Simulation summary

Compound, Symmetry, System, Theory, Remark, Result
Mo2AlC, R3m, "(11-20) surface, 4.5 Å film", hybrid DFT (HSE06), -, work function 3.9 eV
H2Cu3O2F4, P21/c, -, r2SCAN+rVV10, not the ground state, largest spin moment on one atom 0.760 μB